An N atom (bonded to 3 H, and to Ti of the surface) of intact adsorbed NH3 on clean anatase TiO2(101) (adsorbate coverage of 0.86 per nm²) was studied in PBEsol ΔSCF on r2SCAN+rVV10 geometries (remark: not checked against measurements), where its core-level N 1s binding-energy shift (relative to N bonded to 3 H in gaseous NH3) equals 0.25 eV.